DFT results

crystal	symmetry	method	bulk modulus [GPa]	experimental value
orthorhombic CuLaO2	Pnma	r²SCAN	91	CuLaO2 (delafossite, rhombohedral, R-3m): bulk modulus 154 GPa (powder, high-pressure XRD)
trigonal AsGe2SbSe2	P3m1	r2SCAN+rVV10	36	-